First-principles data

| crystal | symmetry | system | theory | electron affinity [eV] |
|---|---|---|---|---|
| ordered In0.6Al0.4Sb | R3m | (11-20) facet, 9.0 Å thick layer | optB86b-vdW | 4.04 |
| Ca2CdBi2 | Cmc21 | (100) facet, 7.1 Å thick layer | vdW-DF2 | 4.11 |
| SrCaMgP2 | - | thin (110)-oriented layer, ca. 8 Å thick, in the ordered crystal's own setting, outermost Ca sites occupied by Cd | MGGAC | 2.48 |
| Mg3V2O8 | R-3m | (0001) facet, 9.1 Å thick layer | DFT-LDA | 5.60 |
| KNa2VSe4 | - | (100) film, about 11 Å thick (on the ordered crystal's own axes), with Te for the outermost Se | HSE06 hybrid DFT | 4.39 |
| CsNdS2 | R-3m | (11-20) facet, 4.2 Å thick layer | HLE17 | 5.12 |
| KAg3Te2 | C2/m | (110) surface, 8.6 Å film | DFT (PBEsol) | 3.15 |
| KTe | P63/mmc | (11-20) facet, 11.1 Å thick layer | DFT (PBEsol) | 2.46 |
| Ga2GeSe | I-42d | (110) facet, 10.1 Å thick layer | HISS | 3.92 |
| ordered Mg0.2Cd0.8Se | I-4 | (100) facet, 4.8 Å thick layer | DFT (PBEsol) | 4.37 |
| CdGeN2 | Pna21 | (010) facet, 10.3 Å thick layer | HSE06 hybrid DFT | 4.19 |
| GaGe2Sb | I-42d | (110) facet, 4.2 Å thick layer | r2SCAN meta-GGA | 4.72 |
| YHOSe | P21/m | (110) facet, 12.5 Å thick layer | DFT (PBEsol) | 1.90 |
| TlO4Br | Pnma | (001) facet, 7.6 Å thick layer | HSE06 hybrid DFT | 3.56 |
| BaAsF | Cmcm | (001) surface, 6.5 Å film | optPBE-vdW | 3.29 |
| Ca2V2O7 | C2/m | (110) facet, 16.7 Å thick layer | r2SCAN+D3(BJ)-ATM | 3.51 |